- RuNi2Cu2 in R-3m, No. 166: rMS-RPBEl (remark: doubtful: it includes the strain energy of another functional's geometry) enthalpy of formation 0.10 eV atom⁻¹
- NbSn2S4Se2 in C2/m, No. 12, 2D slab, 1-layer: TM (remark: doubtful: it includes the strain energy of another functional's geometry) enthalpy of formation -0.60 eV atom⁻¹
- CrMo3Fe16Rh4 in P-43m, No. 215: GGA-PBEsol (remark: doubtful) enthalpy of formation -0.05 eV atom⁻¹
- RbCdInI5Br in P1, No. 1: r²SCAN enthalpy of formation -1.10 eV atom⁻¹
- HfTe3Se in Ama2, No. 40: r²SCAN+SOC enthalpy of formation -0.64 eV atom⁻¹
- BeHg2PbS4 in P-42m: SCAN enthalpy of formation -0.41 eV atom⁻¹
- Ge4SSe3 in P21/m, No. 11: r²SCAN+rVV10 enthalpy of formation -0.24 eV atom⁻¹
- Se8Te3O in C2, No. 5: r²SCAN+rVV10 (remark: doubtful: it relaxed to a cell whose proportions differ from the given one's by over 8%) enthalpy of formation -0.01 eV atom⁻¹